Calculations on a Si–vacancy defect pair (Si_B–v_B) in cubic boron nitride (BN) in F-43m, no. 216 (charge +1, spin 3/2, about Cs symmetry, nucleus: B with 4 N at 1.52 to 1.57 Å, 4.13 Å from the atom with the most spin, mean of 2 alike) with DFT-HSE06 yield a CQ(¹¹B) of 0.42 MHz, a nuclear quadrupole coupling asymmetry η of 0.16, a spin-up minus spin-down electron count in the atom's Voronoi cell of -0.005 electrons, a PAW-sphere s spin population of the atom of -0.004 electrons and a net p-electron spin within the atom's projector augmented-wave sphere of -0.011 electrons.